Simulation summary

Calculations on monoclinic SnCl$_{4}$ (P2/c) (+0.8% (001) biaxial strain) with r2SCAN+D3(BJ) (remark: doubtful) yield an electron effective mass of 0.85 m_e.
Calculations on tetragonal Al$_{3}$NP$_{2}$ (I$\bar{4}$m2) with PW91 yield an electron effective mass of 0.22 m_e.
With GLLB-SC, we obtain for monoclinic ordered Cd$_{0.25}$Zn$_{0.75}$S$_{0.75}$Se$_{0.25}$ (Pm) an electron effective mass of 0.17 m_e.
With PBE, we obtain for an isolated sheet of PbGeO$_{2}$ an electron effective mass of 0.75 m_e.
Calculations on ZrPtS4 (C2/m) (+1.6% uniaxial strain along [001], other dimensions held) with rVV10 yield an electron effective mass of 0.39 m_e.
With PBE, we obtain for cubic AgAl$_{5}$S$_{8}$ (F$\bar{4}$3m) (at 3 GPa) an electron effective mass of 0.23 m_e.
Calculations on Hf3ZrO8 (Amm2) (-1.6% uniaxial strain along [100]) with r2SCAN+rVV10 yield an electron effective mass of 0.90 m_e.
Calculations on a sheet of GeScSbTe4 with LDA yield an electron effective mass of 0.45 m_e.
Calculations on pretulite (ScPO$_{4}$) (under uniaxial strain of -1.5% in the [110] direction) with PBE (remark: doubtful) yield an electron effective mass of 2.33 m_e.
With r²SCAN, we obtain for trigonal Ga$_{2}$AlPAs$_{2}$ (P3m1) an electron effective mass of 0.09 m_e.
With LDA, we obtain for trigonal ordered Ga$_{0.375}$Al$_{0.625}$As (P3m1) (+1.2% (11$\bar{2}$0) biaxial strain) an electron effective mass of 0.09 m_e.
Calculations on trigonal ordered WS$_{1.25}$Se$_{0.75}$ (P3m1) with PBE+D3(BJ) yield an electron effective mass of 0.64 m_e.
Calculations on orthorhombic B$_{2}$NP (Pmm2) with rev-vdW-DF2 yield an electron effective mass of 0.67 m_e.
Calculations on orthorhombic Y$_{2}$PF$_{3}$ (Cmmm) (at 4 GPa) with PBEsol yield an electron effective mass of 0.87 m_e.
With LDA, we obtain for MgMn3S4 (P-4m2) an electron effective mass of 1.49 m_e.
With LAK, we obtain for orthorhombic NaLaZr$_{2}$O$_{6}$ (Pmma) (ordered Pmma structure with 67% unlike-atom pairs) (remark: doubtful) an electron effective mass of 0.77 m_e.
Calculations on rhombohedral LaYAl$_{2}$O$_{6}$ (R32) (under biaxial strain of -1.5% in the (0001) plane, other dimensions fixed) with PBE yield an electron effective mass of 1.20 m_e.
Calculations on orthorhombic C$_{2}$Si (Imm2) with PBE yield an electron effective mass of 0.34 m_e.
With MS2, we obtain for orthorhombic ordered Sn$_{0.5}$Ge$_{0.5}$S (Pmc2$_{1}$) (same cell size and shape as SnGeSe$_{2}$) (remark: doubtful) an electron effective mass of 0.36 m_e.
With r²SCAN, we obtain for orthorhombic ordered Mg$_{0.25}$Cd$_{0.25}$Zn$_{0.5}$O (Amm2) (+1.6% [010] uniaxial strain, lateral dimensions fixed) an electron effective mass of 0.23 m_e.
Calculations on tetragonal Pb$_{2}$ZrSnO$_{6}$ (I4mm) with TPSS yield an electron effective mass of 0.32 m_e.
With PBEsol, we obtain for rhombohedral Li$_{3}$AgF$_{4}$ (R$\bar{3}$m) an electron effective mass of 1.45 m_e.
Calculations on Cd2Zn2S3Se (R3m) (+3% uniaxial strain along [0001], other dimensions held) with PBEsol (remark: doubtful: the gap is so narrow that the bands may be inverted) yield an electron effective mass of 0.08 m_e.
Calculations on hexagonal Lu$_{2}$GaScO$_{6}$ (P$\bar{6}$m2) (under uniaxial strain of +4.5% in the [1$\bar{1}$00] direction) with vdW-DF2 yield an electron effective mass of 0.89 m_e.
Calculations on tetragonal YTaO$_{4}$ (I$\bar{4}$m2) with PBE (remark: doubtful) yield an electron effective mass of 0.49 m_e.
Calculations on monoclinic SnGe$_{2}$O$_{6}$ (C2) with LDA (remark: doubtful: it relaxed to a cell whose proportions differ from the given one's by over 8%) yield an electron effective mass of 0.34 m_e.
With LDA, we obtain for InGa3O6 (Cm) (-1% biaxial strain in the (010) plane) an electron effective mass of 0.20 m_e.
Calculations on monoclinic ordered Ga$_{1.5}$Al$_{0.5}$BN$_{3}$ (Cm) (at 2.5 GPa) with LDA yield an electron effective mass of 0.31 m_e.
Calculations on trigonal GeSi$_{5}$ (P3m1) with GFN1-xTB (tight binding) yield an electron effective mass of 0.32 m_e.
Calculations on PbZnS2 (R-3m) with PBE (remark: doubtful: the gap is so narrow that the bands may be inverted) yield an electron effective mass of 0.21 m_e.
With GFN1-xTB (tight binding), we obtain for tetragonal ordered Ge$_{0.5}$Si$_{2.5}$N$_{4}$ (I$\bar{4}$) an electron effective mass of 0.93 m_e.
With PBE+rVV10L, we obtain for hexagonal NaNbSeS (P$\bar{6}$m2) (under uniaxial strain of -1.5% in the [0001] direction) an electron effective mass of 0.54 m_e.